Computed values

Sr2Pd4Ge3Si (P-4m2)
functional: r²SCAN
per-atom electron population of the occupied Pd(4d) states: 9.3
E_F-referenced center of mass of the occupied Pd 4d partial DOS: -3.63 eV
per-atom electron population of the occupied Ge(4s) states: 1.5
E_F-referenced center of mass of the occupied Ge 4s partial DOS: -8.74 eV
per-atom electron population of the occupied Ge(4p) states: 3.0
E_F-referenced center of mass of the occupied Ge 4p partial DOS: -3.01 eV

TiMnPd2 (I4/mmm)
functional: r²SCAN
B_0: 156 GPa